Calculated properties

compound  system  functional  remark  magnetic moment per dopant [μB]  magnetic moment on Si [μB]  magnetic moment on Si's neighbors [μB]
InAlP2, P-4m2 phase, with 3.12% of P replaced by Si (6.8 × 10^20 cm^-3)  periodically doped ordered alloy, neutral impurities, r2SCAN cell parameters from before doping, excluding SOC  HSE06 on r2SCAN geometries  not checked against measurements  1  0.14  0.12